Calculated properties

Q: What does PET-OMat-S (machine-learned potential) give for ordered Zn0.25Cd0.25Hg0.5S0.5Te0.5 (space group P3m1, #156) (1 + 1 superlattice)?
A: The E_f is -0.31 eV/atom.

Q: What does r2SCAN+D3(BJ) give for a sheet of In2SeS (two layers, turned 180°, S over In)?
A: The calculated direct gap Eg,dir is 1.671 eV.

Task: estimate the r²SCAN result for BaSrMn2O6 (space group P-6m2) (1 + 1 superlattice).
Answer: mean atomic volume 13.1 Å³ per atom

Task: estimate the EAM (force field) result for Co2PdPtNi2 (space group P3m1, #156) (1 + 1 superlattice).
Answer: elastic constant C44 51.32 GPa

Task: estimate the r2SCAN+D3(BJ) result for an atomically thin sheet of MoSTe (two layers, parallel, Te over Mo).
Answer: binding energy per unit area between the two layers 0.425 J/m²

Task: estimate the GGA-PBE result for Hf4H7O (space group P-43m, #215).
Answer: D_calc 11.13 g/cc, mean distance to the closest neighbouring atom 2.068 Å, length of lattice vector a 4.791 Å and average bond length from Hf to its 8 closest atoms 2.075 Å

Task: estimate the GGA-PBEsol result for 4H-ZnS.
Answer: electron band mass 0.17 m0
In experiments on ZnS (phase not stated), the electron mass is 0.28 m_e (300 K).

Q: What does GGA-PBEsol give for ordered Hg0.5Zn0.5Se0.5Te0.5 (space group P3m1, #156)?
A: The mean atomic volume is 28.4 Å³ per atom.

Task: estimate the GGA-PBEsol result for Ir2Pd3 (space group Immm, #71).
Answer: E_f 0.14 eV/atom

Q: What does LDA give for romarchite (SnO) (remark: doubtful: it includes the strain energy of another functional's geometry)?
A: The E_f is -1.53 eV/atom.
When SnO (P4/nmm) is measured, the formation enthalpy is -286 kJ/mol (tetragonal).

Task: estimate the WC result for PbHfO3 (space group P4mm).
Answer: electron band mass 0.31 m0

Task: estimate the optB88-vdW result for SnGeSeS (space group Pm).
Answer: calculated E_gap 0.74 eV

Task: estimate the r²SCAN result for an atomically thin sheet of WS2 (remark: doubtful: it includes the strain energy of another functional's geometry).
Answer: E_f -0.89 eV/atom

Q: What does revPBE+D3(BJ) give for a sheet of Bi2SeTe2 (remark: doubtful)?
A: The valence band maximum below the vacuum level is 5.60 eV.

Task: estimate the PET-OMAD-S (machine-learned potential) result for NaLiZn3Te4 (space group P-43m, #215) (1 + 1 superlattice).
Answer: bulk elastic modulus 36 GPa

Task: estimate the GGA-PBE result for PtPdTe4 (space group P2/m, #10) (remark: doubtful: it includes the strain energy of another functional's geometry).
Answer: E_f -0.35 eV/atom

Q: What does PET-OMat-S (machine-learned potential) give for ordered Al0.5Ga0.5Sb (space group P3m1, #156)?
A: The mean atomic volume is 30.1 Å³ per atom.

Task: estimate the GGA-PBEsol result for AlInGa4P6 (space group P3m1, #156) (1 + 1 superlattice).
Answer: E_f -0.38 eV/atom

Task: estimate the r²SCAN result for ordered Hf0.5Zr0.5TiN (space group Pm, #6) (1 + 1 superlattice) (remark: doubtful: it includes the strain energy of another functional's geometry).
Answer: E_f -1.39 eV/atom

Q: What does PW91 give for MgCdZn2O4 (space group P4/mmm) (1 + 1 superlattice)?
A: The mean atomic volume is 11.0 Å³ per atom.

Task: estimate the r²SCAN result for zinc-blende AlP.
Answer: mean atomic volume 20.5 Å³ per atom

Q: What does GGA-PBEsol give for LaYGe4 (space group P6/mmm) (1 + 1 superlattice)?
A: The density of electronic states g(E) within roughly 0.4 eV on either side of the Fermi level is 0.495 states/eV per atom.

Task: estimate the PET-MAD-S 1.6 (machine-learned potential) result for In2AlPSb2 (space group I-4m2, #119).
Answer: mean atomic volume 29.9 Å³ per atom

Q: What does r²SCAN give for W2Re (space group Fmmm, #69)?
A: The E_f is 0.07 eV/atom.

Q: What does TPSS give for BaSrZrSnO6 (space group Pmm2, #25) (2 + 2 superlattice)?
A: The hole eff. mass (directional harmonic avg.) is 1.191 m0.

Q: What does LDA give for ZrSnSe4 (space group P2/m, #10) (remark: doubtful)?
A: The density of electronic states g(E) within roughly 0.4 eV on either side of the Fermi level is 0.277 states/eV per atom.

Task: estimate the GGA-PBEsol result for Ni3Sn2BiSb (space group Pm, #6) (2 + 2 superlattice).
Answer: average bond length from Bi to its 5 closest atoms 2.755 Å and average bond length from Sb to its 5 closest atoms 2.621 Å

Q: What does GGA-PBEsol give for ordered Al2Sb0.5As0.5Bi (space group P-4m2, #115) (2 + 2 superlattice)?
A: The mean atomic volume is 28.8 Å³ per atom.

Q: What does GGA-PBEsol give for MgGeAsP (space group I2_12_12_1, #24) (1 + 1 superlattice)?
A: The hole eff. mass (directional harmonic avg.) is 0.204 m0.

Task: estimate the GGA-PBE result for CuPt-ordered Ga0.5Al0.5As.
Answer: mean atomic volume 23.8 Å³ per atom

Task: estimate the LDA result for HfZrTaNbSe8 (space group P2/m) (1 + 1 superlattice) (remark: doubtful: it includes the strain energy of another functional's geometry).
Answer: E_f -1.05 eV/atom

Q: What does GW (G0W0@PBE) give for TiSiN2O (space group Cc, #9)?
A: The calculated E_gap is 4.23 eV.